PBE0-D3(BJ)/SMD//B3LYP-D4 run on the aqueous cleavage of the Si-C bond of Si(OSiH3)2(OH)-CH3 (a cluster model of a low-k organosilicate) by water (helped by ethylenediamine), 3 further explicit waters, etchant at 1 mol/L, associative path (remark: this method missed its lab check) finished: Gibbs energy of the reactant complex relative to the separated reactants (25 °C) = 5.4 kJ/mol, Gibbs energy of the first transition state relative to the separated reactants (Si-O forms and H transfer, 25 °C) = 57.8 kJ/mol, Gibbs energy of the intermediate relative to the separated reactants (adduct, 25 °C) = 47.2 kJ/mol, Gibbs energy of the second transition state relative to the separated reactants (Si-C breaks and H transfer, 25 °C) = 151.4 kJ/mol, Gibbs energy of the product complex relative to the separated reactants (25 °C) = -86.9 kJ/mol
ωB97M-V/SMD//B3LYP-D4 run on the aqueous oxidation of the Si-C bond of Si(OSiH3)2(OH)-CH3 (a cluster model of a low-k organosilicate) by H2O2, 3 further explicit waters, etchant at 1 mol/L, multistep oxidation (remark: this method missed its lab check) finished: Gibbs energy of the reactant complex relative to the separated reactants (25 °C) = 27.2 kJ/mol, Gibbs energy of the intermediate relative to the separated reactants (adduct, 25 °C) = 108.7 kJ/mol, Gibbs energy of the product complex relative to the separated reactants (25 °C) = -305.5 kJ/mol